Calculated properties

At the r2SCAN ΔSCF on r2SCAN+rVV10 geometries level, a surface Hf atom (bonded to 7 O; 1.5 Å below the adsorbate-free surface's top heavy atom) beside intact adsorbed O3 on monoclinic HfO2(-111) hydroxylated to 2.3 bridged and 2.3 terminal OH groups/nm² (at a coverage of 0.76/nm²) (remark: its lab check passed, but had no case like this; less sure for a transition metal in a compound) shows a XPS chemical shift of Hf 4f7/2 from the substrate component of 0.32 eV, an initial-state component of the Hf 4f7/2 binding energy shift with respect to the substrate line of 0.20 eV and a final-state component of the Hf 4f7/2 CLS (referenced to the substrate line) of 0.12 eV.
At the binary-encounter-Bethe (BEB) theory on Hartree-Fock orbitals with an ωB97M-V threshold level, gaseous Ga(NMe2)2 (name: bis(dimethylamido)gallium) (remark: not checked against measurements) shows an electron-impact total ionization cross section (TICS) at 50 eV of 17.3 Å², an electron-impact total ionization cross section (TICS) at 70 eV of 18.4 Å², an electron-impact total ionization cross section (TICS) at 100 eV of 18.1 Å², an electron-impact total ionization cross section (TICS) at 200 eV of 14.6 Å², an electron-impact total ionization cross section (TICS) at 500 eV of 8.77 Å² and an electron-impact total ionization cross section (TICS) at 1000 eV of 5.41 Å².
According to rev-vdW-DF2, the Ir_2 cluster on H-terminated 4H-SiC(0001) (one H per top-layer Si atom) (lowest-energy configuration found, surface reaction allowed) (remark: the same calculation in r2SCAN+rVV10 missed its lab check; it reacts with the surface, and a lower structure may well be missing) has an energy per atom to break the cluster up completely into isolated adatoms on the surface of 0.63 eV, a ΔE per atom relative to bulk metal of 2.20 eV and an energy released per atom on forming the adsorbed cluster from free gas-phase atoms (positive if exothermic) of 5.51 eV.
At the r2SCAN+rVV10 level, a vacuum-separated Hf0.5Zr0.5O2 (100) slab containing 6 cation layers and constructed from the monoclinic structure (space group P21/c) (Hf planes alternating with Zr planes, NH3 coverage: 2 per 27 Å² cell on each face) (remark: not checked against measurements; sensitive to the arrangement of H; the k-mesh can miss a band edge) shows an E_vac − E_VBM averaged over both surfaces of 4.51 eV.
According to rev-vdW-DF2, the reaction Ni(dmap)* → Ni(CH3N(CH2)CH2CH(CH3)O)* + H* on Ni(111) (dmap: 1-dimethylamino-2-propoxide) (remark: this method puts whole depositions too far uphill) has a reaction energy for separately adsorbed reactants and products of 0.02 eV.
According to RPBE//rev-vdW-DF2, loss of the cyclic C(CHCH3)CHCHCHCHCH ligand from adsorbed Mo(cyclo-C(CHCH3)CHCHCHCHCH) to the Mo(110) surface, leaving Mo* (remark: close to its periodic image, so may depend on the cell's size) has a transition-state energy relative to the adsorbed reactant of 0.49 eV.
According to ωB97M-V//ωB97X-D3(BJ), the gas-phase dissociation c-Si5H10⁺ → H9Si5 (SMILES [SiH]1[SiH2][SiH2][SiH2][SiH2]1) + H⁺ (parent molecule: cyclopentasilane) (remark: not checked against measurements) has an energy of dissociation at 0 K of 8.37 eV.
At the r2SCAN + one-dimensional multiphonon theory with HSE06 coupling level, interstitial O (O_i) in α-alumina in R-3c (total spin moment of 0 μB in the 0 charge state and 1 μB in the -1 charge state) (remark: one charge is never the lowest (negative U); from an extrapolated curve; other routes probably dominate; such values missed their lab check badly, and real capture can be far faster) shows a direct multiphonon electron capture cross-section at 300 K, charge state 0 of 2.1e-19 cm².
At the DFT-HSE06 level, tetragonal (P42/nmc) ZrO2 with La on 12.5% of the cation sites and compensating vacancies on 3.12% of the O sites, with the dopants filling adjacent cation planes in turn, normal to the polar phase's a axis (fully relaxed Zr28La4O62 supercell) (remark: not checked against measurements; the tetragonal cell is distorted, and is tetragonal only on average) shows a smallest pseudocubic lattice constant of 5.157 Å, a length of the middle pseudocubic axis of 5.196 Å and a largest pseudocubic lattice parameter of 5.208 Å.
At the LDA on r2SCAN geometries level, the (0001) I3 (T2) stacking fault in boron nitride (BN) in P6_3mc shows an electron potential-energy step across the fault, towards the cation face of -0.084 eV.
At the CCSD(T)//ωB97X-D3(BJ) level, the In(NH3) + H channel of gas-phase InH(NH3) dissociation (remark: not checked against measurements) shows a bond cleavage energy at 0 K of 2.57 eV.
According to HISS, O vacancy in the vicinity of the a-InGaZnO4/a-HfO2 interface (2.4 Å deep in the a-InGaZnO4 layer measured from interface 1, bonded to 1 Ga, 2 In and 1 Zn) (remark: one site in one model; shallow levels aren't counted; includes a wider rearrangement of the stack; a lower structure may be missing) has a thermodynamically stable charge state for all Fermi levels in the gap of amorphous InGaZnO4 of 2 e.
At the ωB97M-V/SMD//B3LYP-D4 level, Ti–O bond cleavage in Ti(OH)3-OTi(OH)3 (a cluster model of TiO2) by HF together with H3O⁺ in aqueous solution (with 3 extra waters treated explicitly, 1 mol L⁻¹ preassembled etchant, metal first coordinates the incoming group) (remark: this method missed its lab check; includes the metal's uptake of water; the metal may hold too few waters; forms with a further bridge, which can be much lower, were left out) shows a ΔG(separated reactants → product complex) at 25 °C of -38.2 kJ/mol.
At the HSE06//r2SCAN+rVV10 level, the initially clean wurtzite ZnO(10-10) surface after adsorption of 8.9 HCl molecules per nm² (lateral cell area of 1.34 nm²) (remark: a rebuilt layer, which a real surface needn't reach) shows a vacuum level shift relative to the unmodified surface, referenced to the electrostatic potential deep in the slab of 1.55 eV.
According to r2SCAN ΔSCF on r2SCAN+rVV10 geometries, an O atom (bonded to C and Al, and to Ir of the surface) of intact adsorbed AlMe2(OiPr) on Ir(111) surface with a 1/4 ML (2×2) oxygen overlayer in fcc hollow sites (at a coverage of 0.98/nm²) (remark: not checked against measurements; at best metastable, as a reacted form is lower) has a core-level O 1s binding-energy shift (relative to O bonded to C and Al in gaseous AlMe2(OiPr), after adding the adsorbate-free surface's work function) of -0.53 eV, an initial-state part of the O 1s shift (relative to O bonded to C and Al in gaseous AlMe2(OiPr), after adding the adsorbate-free surface's work function) of 2.26 eV and a final-state (screening) part of the O 1s shift (relative to O bonded to C and Al in gaseous AlMe2(OiPr), after adding the adsorbate-free surface's work function) of -2.79 eV.
According to r2SCAN+SOC + Boltzmann transport with a constant mean free path, ZrIn2 in I4_1/amd (after r2SCAN structural relaxation) (remark: the same calculation in r2SCAN missed its lab check) has an effective carrier density derived from the magnitude of the averaged Hall coefficient at 295 K of 2.31 ×10²² cm⁻³ and a Hall mobility at 295 K normalized to a 1 nm mean free path of 1.07 cm²/Vs.
At the DFT-HSE06 level, a substitutional In impurity neighboring interstitial Fe (In_Si–Fe_i) in silicon-I (charge 0, spin 3/2, about C2v symmetry, nucleus: In with 4 Si at 2.51 to 2.62 Å and 1 Fe at 2.74 Å, part of the defect, 2.74 Å from the atom with the most spin) shows a spin density integrated over the atom's Voronoi cell of 0.046 electrons, a l = 1 component of the spin population in the atom's PAW sphere of 0.050 electrons and a d-orbital spin population in the atom's PAW sphere of -0.003 electrons.
According to ωB97M-V//ωB97X-D3(BJ), the SiF3 + Cl channel of gas-phase SiF3Cl dissociation (remark: not checked against measurements) has a bond cleavage energy at 0 K of 5.10 eV.
According to transition-state theory on HSE06-D3(BJ)//r2SCAN+rVV10, the reaction [C2H3O2]* + Mo(C6H6)2 → [C2H3O2]Mo(C6H6)* + C6H6 at a full inhibitor layer of acetic acid (bound by AcOH + NH2* → C2H3O2* + NH3; 4.3 per nm²) on a-Si3N4 with 4.3 NH2/nm² and 4.3 NH/nm² (10 Pa gas pressure, 1.16 nm² cell) (remark: not checked against measurements; from a constrained structure, not a true saddle; its edge-sharing tetrahedra may be unusually reactive; one patch of a glass that a learned potential made; the slab has a lower form; the true top may be higher; with estimated vibrations) has a base-10 logarithm of the unimolecular rate constant from the adsorbed state in s⁻¹ at 250 °C of 4.2.
According to HSE06 on r2SCAN geometries, an O atom (bonded to 1 In, 1 Ga and 1 Zn; 3.26 Å from the defect) at an O vacancy holding one H (charge +1; as H on metal; the missing O was bonded to 2 Ga and 1 Zn; nearest metals Ga at 1.8 Å, Ga at 2.1 Å, Ga at 3.2 Å, Zn at 3.4 Å and Zn at 3.4 Å) in amorphous InGaZnO_x (In/Ga/Zn molar ratio 1/1/2) (remark: such values missed their lab check; a learned potential made the glass; includes a lasting rearrangement of the glass) has a C_Q (e²qQ/h) of ¹⁷O of 5.14 MHz.
According to rev-vdW-DF2, Ti(CH3CH(CH3)O)3 adsorbed on Si/Ti-terminated Ti5Si3(0001) (remark: this method missed its lab check; the program warned about an electronic state) has a ΔE_form (ref. Ti(s), CH4(g), H2O(g), H2(g)) of -0.45 eV.
According to HSE06 on r2SCAN geometries, a Ga atom (with a share of the trapped electrons; neighbours O at 1.86, 1.89 and 1.97 Å; nearest metal Zn at 2.49 Å; 1.37 Å from the defect) at an O vacancy (charge 0; the missing O was bonded to 1 In, 1 Ga and 1 Zn; nearest metals Ga at 1.4 Å, Zn at 1.8 Å, In at 2.2 Å, Zn at 3.0 Å and In at 3.5 Å) in amorphous InGaZnO4 of low density (5.24 g/cm³) (remark: such values missed their lab check; a learned potential made the glass) has a nuclear quadrupole coupling constant C_Q of ⁷¹Ga of -21.5 MHz and a quadrupolar asymmetry parameter η_Q of 0.61.
At the CCSD(T)//ωB97X-D3(BJ) level, the capture of a free electron by vapor-phase AuCl(PH3) with dissociation to AuCl⁻ + PH3 (remark: not checked against measurements) shows an E_th (thermochemical, 0 K) of 0.25 eV.
According to ωB97M-V//ωB97X-D3(BJ), gaseous SnH2(OMe2) (name: (dimethyl ether)dihydridotin) has a ΔE for cation relaxation from the neutral equilibrium structure of -0.59 eV.
According to transition-state theory on optB88-vdW//r2SCAN+rVV10, bis(ethylcyclopentadienyl)ruthenium adsorbed on a full inhibitor layer of hexanethiol (bound by HexSH → C6H13S* + ½ H2; 5.6 per nm²), less one molecule per cell, on clean TiN(100) (10 Pa gas pressure, 1.78 nm² cell) (remark: not checked against measurements; with estimated vibrations) has a log10 of the equilibrium site occupancy (fraction of sites) by the intact molecule at 250 °C, neglecting reactions of -6.6.
At the ωB97M-V//ωB97X-D3(BJ) level, the gas-phase dissociative electron attachment e⁻ + TiMeCl3 → TiCl3⁻ + CH3 (remark: not checked against measurements; unsure, as CCSD(T) disagrees) shows an E_th (thermochemical, 0 K) of -0.07 eV.
According to ωB97M-V//ωB97X-D3(BJ), the gas-phase dissociative electron attachment e⁻ + ZnHPh → ZnH + Ph⁻ (remark: not checked against measurements) has an E_th (thermochemical, 0 K) of 2.41 eV.
At the DFT-HSE06 level, N on the Al site (N_Al) in wurtzite aluminum nitride (lowest-energy structure taken separately for each charge) (remark: not checked against measurements) shows a (+2/+1) charge transition level above the VBM at -1.5% hydrostatic volume change of 1.391 eV, a (+2/+1) charge transition level above the VBM at +1.5% hydrostatic volume change of 1.212 eV, a thermodynamic transition level ε(+2/+1) relative to the valence band maximum under -2% biaxial strain in the (001) plane of 1.760 eV, a thermodynamic transition level ε(+2/+1) relative to the valence band maximum under +2% biaxial strain in the (001) plane of 0.776 eV, a (+2/+1) charge transition level above the VBM at -1% strain under uniaxial stress along [100], most favorable defect orientation of 1.304 eV and a (+2/+1) charge transition level above the VBM at +1% strain under uniaxial stress along [100], most favorable defect orientation of 1.165 eV.
According to B3LYP-D4/C-PCM, the second transition state in the aqueous cleavage of the Hf-O bond of Hf(OH)3-OSi(OH)3 (a cluster model of a silicate of Hf) by F⁻ (3 further explicit waters, etchant at 1 mol/L, a path on which the metal first binds the new group; at this point: 2 H transfers) has a Hf-O bond distance (bond to the leaving group) of 2.260 Å and a magnitude of the imaginary vibrational frequency of 906 cm^-1.
At the ωB97M-V//ωB97X-D3(BJ) level, the gas-phase dissociative ionization e⁻ + CH3CHFCH3 → CH3CHF⁺ + CH3 + 2 e⁻ (parent molecule: 2-fluoropropane) shows an E_th (thermochemical, 0 K) of 11.66 eV.
According to rev-vdW-DF2, atomic Si on the ferromagnetic Co(0001) surface (Si coverage 2.1 atoms/nm², lowest-energy site) has a largest atomic displacement in the host lattice of 0.06 Å and an elastic strain energy stored in the host lattice of 0.06 eV.
According to transition-state theory on optB88-vdW//r2SCAN+rVV10 (no better than guessing on published processes), the initial uptake of tetrakis(ethylmethylamido)hafnium after the inhibitor (dimethylamino)trimethylsilane (100 Pa; a full layer wherever it stays) on clean W(110) compared with amorphous SiO2 with an OH density of 4.1 nm⁻² (P_prec = 10 Pa) (remark: r2SCAN+rVV10 missed its lab check on sticking probabilities; first steps on ideal surfaces, not a film's selectivity; one patch of a glass that a learned potential made; the slab has a lower form; this approach missed its lab check on selectivity; uptake on SiO2 may be too high; uptake on W(110) may be too high) has a decadic logarithm of the uptake rate ratio r(W(110))/r(SiO2) at 150 °C of 8.2 and a decadic logarithm of the uptake rate ratio r(W(110))/r(SiO2) at 250 °C of 6.7.